According to HISS, the point defect Fe_Al in alpha-aluminum oxide (overall spin moment 2 μB when the defect charge is +1, 3 μB when it is 0, metastable arrangement when it is 0) (remark: a lower electronic state was found; such barriers missed their lab check, and real ones can be far lower) has a classical thermal barrier for hole capture from the 1D configuration-coordinate model, starting charge state 0 of 0.19 eV and a Marcus activation energy for hole capture by the defect in charge state 0 of 0.11 eV. At the HISS level, a nearest-neighbor H_i–N_i pair in monoclinic hafnia (P21/c) (overall spin moment 1 μB when the defect charge is +3, 0 μB when it is +2, metastable arrangement when it is +2) (remark: the pair isn't bound at some charges; the host also self-traps holes; such barriers missed their lab check, and real ones can be far lower) shows a classical thermal barrier for hole capture from the 1D configuration-coordinate model, starting charge state +2 of 0.03 eV and a Marcus activation energy for hole capture by the defect in charge state +2 of 0.02 eV. According to HSE, the point defect Cr_Ga in GaAs (gallium arsenide) (μ_tot(q = +1) = 2 μB, μ_tot(q = 0) = 3 μB) (remark: may be a broken-symmetry spin state; from an extrapolated curve; such barriers missed their lab check, and real ones can be far lower) has a ΔEb for electron capture, q = +1 (classical, from potential energy curves along the configuration coordinate) of 2.02 eV. At the r²SCAN level, a nearest-neighbor Al_Ga–v_O pair in InGaZnO4 (IGZO) (P2/m) (ordered-cation cell, O site, neighbours 2 Ga + 2 Zn, d_avg = 1.99 Å, M = 1 μB (q = +1), M = 0 μB (q = 0), metastable at q = +1) (remark: one charge is never the lowest (negative U); the pair isn't bound at some charges; from an extrapolated curve; such barriers missed their lab check, and real ones can be far lower) shows a classical thermal barrier for hole capture from the 1D configuration-coordinate model, starting charge state 0 of 0.00 eV. According to HSE, the point defect Ga_Hf in HfZrO4 (HZO) (Pc) (μ_tot(q = 0) = 1 μB, μ_tot(q = -1) = 0 μB) (remark: the same atoms are lower as another defect; the host also self-traps holes; from an extrapolated curve; such barriers missed their lab check, and real ones can be far lower) has a classical thermal barrier for hole capture from the 1D configuration-coordinate model, starting charge state -1 of 0.02 eV and a Marcus activation energy for hole capture by the defect in charge state -1 of 0.03 eV. At the HSE level, the point defect Ge_i in Si (silicon) (overall spin moment 1 μB when the defect charge is +1, 0 μB when it is 0, metastable arrangement when it is 0) (remark: one charge is never the lowest (negative U); from an extrapolated curve; such barriers missed their lab check, and real ones can be far lower) shows a ΔEb for electron capture, q = +1 (classical, from potential energy curves along the configuration coordinate) of 0.02 eV, an electron capture barrier from Marcus theory (initial charge state +1) of 0.00 eV, a classical thermal barrier for hole capture from the 1D configuration-coordinate model, starting charge state 0 of 0.19 eV and a Marcus activation energy for hole capture by the defect in charge state 0 of 0.31 eV. At the DD-r²SCAN level, the point defect Ca_Si in 4H-silicon carbide (Si_k site, net magnetic moment 2 μB when the charge is 0 and 1 μB when it is -1) (remark: the spin is unsure; from an extrapolated curve; such barriers missed their lab check, and real ones can be far lower) shows a ΔEb for electron capture, q = 0 (classical, from potential energy curves along the configuration coordinate) of 2.29 eV. According to r²SCAN, the point defect Sb_N in beta-silicon nitride (N sublattice position coordinated by 3 Si atoms, mean separation 1.74 Å, total spin magnetization 1 μB (charge state -1), 0 μB (charge state -2), metastable state of the -2 defect) (remark: it has rearranged away from the named sites; one charge is never the lowest (negative U); such barriers missed their lab check, and real ones can be far lower) has a ΔEb for electron capture, q = -1 (classical, from potential energy curves along the configuration coordinate) of 0.03 eV, an electron capture barrier from Marcus theory (initial charge state -1) of 0.04 eV and a Marcus activation energy for hole capture by the defect in charge state -2 of 1.09 eV.